Calculated properties

crystal, space group, case, theory, remark, result
GeSi2C2Sn, P3m1, -, DFT-r2SCAN, -, N(E) within ~0.4 eV of E_F 0.094 states/eV per atom
pyrite-type PdSb2, -, "Ge on the Sb site, 12.5% Ge", DFT-PBEsol, -, N(E) within ~0.4 eV of E_F 0.399 states/eV per atom
Mo2CuAl5, P4/mmm, "Hg on the Al site (next to 6 Al, 2 Cu and 4 Mo), 10% Hg", DFT-PBEsol, doubtful, N(E) within ~0.4 eV of E_F 0.298 states/eV per atom
Ag, R-3m, "substitutional Au (site 1 of 2), 3.7% Au", AM05, -, N(E) within ~0.4 eV of E_F 0.264 states/eV per atom
TiO, P6_3/mmc, -, RPBE, -, N(E) within ~0.4 eV of E_F 0.435 states/eV per atom
CaF2-type CoSi2, -, "Pd on the Co site, 12.5% Pd", AM05, -, N(E) within ~0.4 eV of E_F 0.303 states/eV per atom
LaIn3, Pm-3m, -, DFT (LDA), -, N(E) within ~0.4 eV of E_F 0.471 states/eV per atom
BeGePAs, R3m, "S on the As site, 25% S", DFT-PBE, -, N(E) within ~0.4 eV of E_F 0.140 states/eV per atom
WCrB8, C2/m, "C on the B site (site 2 of 4), 6.25% C", DFT (LDA), -, N(E) within ~0.4 eV of E_F 0.146 states/eV per atom
Y2CoGa8, P4/mmm, "In on the Ga site (site 3 of 3), 12.5% In", DFT-r2SCAN, -, N(E) within ~0.4 eV of E_F 0.333 states/eV per atom
GeSiCSn, R3m, "P on the C site, 1 in 7", PBE+D3, doubtful, N(E) within ~0.4 eV of E_F 0.139 states/eV per atom
NiAs-type CrTe, P63/mmc, "(11-20) surface, 8.1 Å film", DFT (LDA), -, N(E) within ~0.4 eV of E_F 0.779 states/eV per atom; spin polarisation near the Fermi level 28.28 %; maximum local spin moment 3.430 Bohr magnetons
ZrMoN2, P-6m2, "neutral antisite Zr on the Mo sublattice, 36-atom cell", DFT-PBEsol, -, N(E) within ~0.4 eV of E_F 0.249 states/eV per atom
HfZr3Ge2Si6, C2, -, DFT-PBE, -, N(E) within ~0.4 eV of E_F 0.328 states/eV per atom
TaMoSe3Te, P3m1, "neutral O interstitial, 24-atom cell", DFT (LDA), "doubtful: the average over energy may be far from the value at the Fermi level itself, and can even change the other way", N(E) within ~0.4 eV of E_F 0.437 states/eV per atom
L12 TiZn3, Pm-3m, -, DFT-r2SCAN, -, N(E) within ~0.4 eV of E_F 0.665 states/eV per atom
In2NAs, P3m1, "O on the N site, 1 in 9", PBE+D3, -, N(E) within ~0.4 eV of E_F 0.197 states/eV per atom
LiAg3, I4/mmm, "Ni substituting for Ag (site 1 of 2), 4.17% Ni", DFT-PBE, -, N(E) within ~0.4 eV of E_F 0.330 states/eV per atom
TaNbMoSi6, P2, -, DFT-PBE, -, N(E) within ~0.4 eV of E_F 0.318 states/eV per atom
TaSnS2, P6_3/mmc, "I on the S site, 1 in 16", optB88-vdW, doubtful, N(E) within ~0.4 eV of E_F 0.271 states/eV per atom
GeCSi6, Pm, -, WC, -, N(E) within ~0.4 eV of E_F 0.106 states/eV per atom
Au3Cu, P4/mmm, "In substituting for Au (site 1 of 2), under +1.5% of biaxial strain in the (001) plane, 1 in 24", WC, -, N(E) within ~0.4 eV of E_F 0.307 states/eV per atom
TaWO3, Cm, -, DFT (LDA), -, N(E) within ~0.4 eV of E_F 0.314 states/eV per atom
D022 VAl3, I4/mmm, "Si substituting for Al (site 1 of 2), 1 in 27", DFT-PBE, -, N(E) within ~0.4 eV of E_F 0.319 states/eV per atom
SnSi5C3Ge3, P1, "Sb on the Ge site (site 1 of 3), 1 in 6", r²SCAN+SOC, -, N(E) within ~0.4 eV of E_F 0.128 states/eV per atom
TiNbCuAl5, P4/mmm, -, DFT-PBEsol, -, N(E) within ~0.4 eV of E_F 0.706 states/eV per atom
Sn2S3Te, P3m1, "Bi on the Te site, 1 in 4", PBE+D3(BJ), -, N(E) within ~0.4 eV of E_F 0.288 states/eV per atom
Hg2Ba4CoCuO8, I4/mmm, -, WC, -, N(E) within ~0.4 eV of E_F 0.353 states/eV per atom; spin polarisation near the Fermi level -67.50 %; maximum local spin moment 1.549 Bohr magnetons
Si4Ge3C, P-43m, "Al on the Si site, 25% Al", DFT-PBE, -, N(E) within ~0.4 eV of E_F 0.270 states/eV per atom
Sb3O7F, Cmmm, -, DFT-PBEsol, -, N(E) within ~0.4 eV of E_F 0.072 states/eV per atom
HfZrTi2N2, Cmmm, "neutral interstitial Ti, 24-atom cell", DFT-PBEsol, -, N(E) within ~0.4 eV of E_F 0.590 states/eV per atom
Mn3Co3Sn2, Amm2, "Ti substituting for Mn (site 1 of 2), 8.33% Ti", DFT-r2SCAN, doubtful, N(E) within ~0.4 eV of E_F 0.623 states/eV per atom; spin polarisation near the Fermi level -33.08 %; total magnetization of the cell 55.47 Bohr magnetons; maximum local spin moment 3.372 Bohr magnetons